Simulation summary

Compound	Space group	System	Method	Formation energy [eV]
NaSrVF6	P312	neutral H interstitial, 27-atom cell, from the pure elements	r²SCAN	1.94
calcium niobium oxide CaNb2O6	C2/m, #12	neutral oxygen vacancy (site 1 of 3), 36-atom cell, from the pure elements	MACE-MPA-0 (machine-learned potential)	4.86